DFT results

According to HSE, substitutional Y on the Si site in zincblende Si0.5Ge0.5 in F-43m, no. 216 (alloy with ordered site occupancy, spin-only moment 0 μ_B at charge state +1, 1 μ_B at charge state 0) (remark: such values missed their lab check) has an E(q = +1, Req of q = 0) − E(q = +1, Req of q = +1) of 0.35 eV and an E(q = 0, Req of q = +1) − E(q = 0, Req of q = 0) of 0.18 eV.
According to rev-vdW-DF2//r²SCAN+rVV10, tetrakis(dimethylamido)hafnium adsorbed on a full inhibitor layer of dichlorodimethylsilane (bound by SiMe2Cl2 + H* → SiC2H6Cl* + HCl; 2.8 per nm²) on OH-terminated amorphous SiO2 (4.1 OH nm⁻²) (1.45 nm² supercell) (remark: not checked against measurements; one patch of a glass that a learned potential made; the slab has a lower form) has a molecular adsorption energy, E(surface + molecule) − E(surface) − E(molecule) of -0.61 eV.
At the r²SCAN level, an O atom (bonded to 2 In, 1 Ga and 1 Zn; 3.10 Å from the defect) at an O vacancy (charge +2; the missing O was bonded to 1 In, 1 Ga and 2 Zn; nearest metals Zn at 2.3 Å, In at 2.7 Å, Zn at 2.7 Å, Ga at 2.9 Å and Ga at 3.3 Å) in amorphous phase of In-Ga-Zn-O with 3:1:2 cation stoichiometry (remark: not checked against measurements; a learned potential made the glass; without the cell's charged background, about 0.2 eV higher per unit of positive charge; with the core hole its sign may differ) shows an O 1s BE shift (initial state only) vs. mean O BE of the defect-free film of 0.21 eV and an initial-state O 1s core-level shift (CLS) from the same atom's binding energy in the pristine structure of 0.01 eV.
According to ωB97M-V with measured sublimation enthalpies and rev-vdW-DF2's formation energy of the solid, the reaction Ni(iPr-dad)2(g) + 2 SiH2I2(g) → NiSi2(s) + 2 CH3C(CH2)NH2(g) + 2 CH2CNH(g) + 3 C2H4(g) + 4 HI(g) (iPr-dad: 1,4-diisopropyl-1,4-diazabutadiene) (remark: this method missed its lab check) has a ΔH_298K for the reaction of 6.42 eV.
At the RPBE level, a 2-atom Ta cluster on the bare RuO2(110) surface (lowest-energy configuration found, surface reaction allowed) (remark: the same calculation in r2SCAN+rVV10 missed its lab check; it reacts with the surface, and a lower structure may well be missing; the slab's magnetism may be an artefact) shows a cluster binding energy per atom vs. separated adatoms on the surface (positive = bound) of -0.05 eV, an energy per metal atom referenced to the bulk phase of the metal of -2.88 eV and a per-atom atomization energy of the supported cluster, to free atoms and the bare surface of 10.35 eV.
According to r²SCAN+rVV10, the etch step *GaF2 + HCl(g) → *GaF2-Cl + H (on 1 F) (HCl splitting its H-Cl bond) on fluorinated β-Ga2O3(010), with 2.9 terminal F and 8.7 bridging F per nm² (at a site with one Ga that starts bonded to F at 1.75, F at 1.99, O at 1.87, O at 1.87 and O at 2.05 Å, 1.37 nm² cell) (remark: the path only exchanges a proton, and ends with the molecule whole; the surface is metastable, as it has a lower form) has a Ga-Cl distance at the transition state (a bond that the reaction forms) of 2.43 Å, a scissile Cl–H bond length in the transition structure of 1.47 angstrom and a lower limit on the imaginary-mode frequency νi at the saddle point of 417 cm-1.
According to r²SCAN, a Zn atom (bonded to 4 O at 1.96 to 2.06 Å) in indium zinc oxide (amorphous, 1 In per 1 Zn) (quenched sample no. 4, free of defects) (remark: such values missed their lab check; a learned potential made the glass) has a ⁶⁷Zn NMR quadrupolar coupling parameter C_Q of 34.6 MHz and an electric field gradient asymmetry parameter of 0.33.
According to transition-state theory on rev-vdW-DF2//r²SCAN+rVV10, the reaction SiMe(NMe2)3 → C7H20N3Si* + H* (by C-H scission, on the surface's metal atoms; SiMe(NMe2)3 = tris(dimethylamino)(methyl)silane) on bare TiN(100) surface (1.16 nm² supercell, gas pressure 10 Pa) (remark: this method missed its lab check on sticking probabilities; assumes that the H is carried off) has a log₁₀ of the net reaction rate per surface site (s⁻¹) at 150 °C, side reactions ignored of -11.5, a log₁₀ of the net reaction rate per surface site (s⁻¹) at 250 °C, side reactions ignored of -10.2, a log₁₀ of the net reaction rate per surface site (s⁻¹) at 350 °C, side reactions ignored of -9.3 and a log₁₀ of the net reaction rate per surface site (s⁻¹) at 450 °C, side reactions ignored of -8.6.